{"compound": "monoclinic gallium oxide", "system": "manganese incorporated on the gallium sublattice (Mn_Ga), octahedral Ga position, charge q = 0, spin moment 4 μB, defect density 1e20 cm⁻³, isotropic average", "method": "PBEsol (partly with r²SCAN force constants) + T-matrix and Boltzmann transport", "remark": "the same calculation in r2SCAN missed its lab check; leaves out scattering by the defect's spin or reorientation; probably a little high, from the phonon mesh", "relative reduction in κph (300 K) [%]": 4.7, "additional thermal resistivity at room temperature [m K/kW]": 2.9}
{"compound": "beta-Si3N4", "space_group": "P63/m", "system": "interstitial Pt, neutral, 1e20 defects/cm³, averaged over directions", "method": "r²SCAN + T-matrix and Boltzmann transport", "remark": "this method missed its lab check; may not be converged in the phonon mesh; the change in the bonds probably reaches beyond the atoms calculated; this method makes the pure crystal's conductivity far too high; a defect's relative effect may be much too large", "relative reduction in κph (300 K) [%]": 50}
{"compound": "α-alumina", "space_group": "R-3c", "system": "iron incorporated on the aluminum sublattice (Fe_Al), charge state +1, 2 unpaired electrons, free-carrier scattering neglected, defect concentration 1 × 10²⁰ cm⁻³, directionally averaged", "method": "HSE06 (partly with r²SCAN force constants) + T-matrix and Boltzmann transport", "remark": "the same calculation in r2SCAN missed its lab check on dopants that give free carriers; the defect's scattering is probably a little low; leaves out scattering by the defect's spin or reorientation; the change in the bonds probably reaches beyond the atoms calculated", "relative reduction in κph (300 K) [%]": 12, "additional thermal resistivity at room temperature [m K/kW]": 3.5}
{"compound": "cubic diamond (carbon)", "system": "substitutional magnesium (Mg_C), 1×10^20 uncharged defects per cm³, each with 2 unpaired electrons", "method": "HSE06 (partly with r²SCAN force constants) + T-matrix and Boltzmann transport", "remark": "the same calculation in r2SCAN missed its lab check; leaves out scattering by the defect's spin or reorientation; rough, as its spin state depends on the k-points; rough, as a distortion around the defect is nearly unstable", "relative reduction in κph (300 K) [%]": 88, "additional thermal resistivity at room temperature [m K/kW]": 2.8}
{"compound": "zinc selenide", "system": "selenium vacancies, 1E20 defects/cc, defect charge +2, free-carrier scattering off", "method": "HSE06 (partly with r²SCAN force constants) + T-matrix and Boltzmann transport", "remark": "the same calculation in r2SCAN missed its lab check on dopants that give free carriers; the defect's scattering is probably a little low; a lower structure may have been missed; this charge state may not be the stable one", "relative reduction in κph (300 K) [%]": 49, "additional thermal resistivity at room temperature [m K/kW]": 54}
{"compound": "rutile tin dioxide", "system": "nickel interstitial defect (Ni_i), charge state +2, 2 unpaired electrons, free-carrier scattering neglected, defect concentration 1 × 10²⁰ cm⁻³, directionally averaged", "method": "HSE06 (partly with r²SCAN force constants) + T-matrix and Boltzmann transport", "remark": "the same calculation in r2SCAN missed its lab check on dopants that give free carriers; the defect's scattering is probably a little low; leaves out scattering by the defect's spin or reorientation", "relative reduction in κph (300 K) [%]": 30, "additional thermal resistivity at room temperature [m K/kW]": 9.2}
{"compound": "gallium nitride", "system": "nickel incorporated on the gallium sublattice (Ni_Ga), charge state -1, 2 unpaired electrons, free-carrier scattering neglected, defect concentration 1 × 10²⁰ cm⁻³, directionally averaged", "method": "PBEsol (partly with r²SCAN force constants) + T-matrix and Boltzmann transport", "remark": "the same calculation in r2SCAN missed its lab check on dopants that give free carriers; the defect's scattering is probably a little low; leaves out scattering by the defect's spin or reorientation; from a small supercell, whose images affect the defect strongly; sensitive to a small gap between the defect's levels", "relative reduction in κph (300 K) [%]": 52, "additional thermal resistivity at room temperature [m K/kW]": 4.8}